Crystal	System	Method	Wiberg bond order (WBO) of the indium–phosphorus bond to the leaving group	IAO charge on the central In atom [e]	q_IAO(leaving P) [e]
the second intermediate in the aqueous oxidation of the In-P bond of In(OH)2(H2O)-PH2 (a cluster model of InP) by H2O2	3 further explicit waters, etchant at 1 mol/L, multistep oxidation; at this point: with the bond whole and a new group other than water on the metal after the oxidant has split	ωB97M-V/SMD//B3LYP-D4	0.68	1.37	0.84
first saddle point on the aqueous acid-hydrolysis path with H3O⁺ for In-P bond cleavage in the InP model cluster In(OH)2(H2O)-PH2	no further explicit waters, etchant at 1 mol/L, hydrolysis; at this point: 2 H transfers	ωB97M-V/SMD//B3LYP-D4	0.77	1.50	-0.02